Calculated properties

compound; system; method; length of the breaking I-H bond in the transition state [Å]; ν‡ (magnitude of the imaginary frequency, fixed slab) [1/cm]; net charge on the adsorbate at the saddle point (Bader partitioning) [e]; ZPE correction to Ea,fwd [eV]
the reaction HI* → H* + I* on Co/Si-terminated CoSi(100) precovered with 6.0 I per nm²; 1.17 nm² cell; rev-vdW-DF2; 1.93; 741; -0.23; -0.08